Q: What does r2SCAN+rVV10 give for a film of R-3m Sb (01-15) on I4/mcm Nb$_{5}$Ge$_{3}$ (211)?
A: The work of separation is 2.14 J/m², the shortest distance across is 2.59 Å and the contact potential is -0.20 eV.

Task: estimate the r2SCAN+rVV10 result for R-3m GeSb2Te4(0001) on C2/c SrSiO3(10-1).
Answer: work of separation 0.31 J/m², shortest distance across 3.03 Å and interface dipole 0.10 eV

Q: What does r2SCAN+rVV10 give for Cu(111) on C-ended WC(0001) (tungsten carbide structure)?
A: The work of separation is 4.48 J/m², the work of adhesion (at most twice the metal's surface energy) is 3.71 J/m², the contact angle is 0 degrees and the spacing is 1.50 Å.
Measurements on Cu on WC find a work of adhesion of 2.5 J/m² (1373 K, liquid metal, nonreactive, contact angle).

Q: What does r2SCAN+rVV10 give for a film of F-43m GaAs (110) on P6$_{3}$mc InN (11-20)?
A: The work of separation is 1.12 J/m², the shortest distance across is 1.90 Å and the interface dipole is -0.02 eV.

Q: What does r2SCAN+rVV10 give for a film of I-42d AgGaSe$_{2}$ (101) on P4$_{2}$/mnm GeO$_{2}$ (110)?
A: The work of separation is 0.81 J/m², the shortest distance across is 1.95 Å and the interface dipole is -0.47 eV.

Q: What does r2SCAN+rVV10 give for a film of Pnma PdGe (101) on P-4m2 HgCdTe$_{2}$ (100) [zincblende (110)] (remark: this method failed a lab check: work of separation)?
A: The work of separation is 0.96 J/m².

Q: What does r2SCAN+rVV10 give for a film of P2$_{1}$2$_{1}$2$_{1}$ BaGeO$_{3}$ (001) on I4$_{1}$/amd TiO$_{2}$ (101)?
A: The work of separation is 0.80 J/m², the shortest distance across is 1.93 Å and the interface dipole is -1.84 eV.

Q: What does r2SCAN+rVV10 give for P42/n Ag4SiO4(110) on Cmc21 Si2N2O(110)?
A: The work of separation is 2.35 J/m², the shortest distance across is 1.66 Å and the interface dipole is -1.01 eV.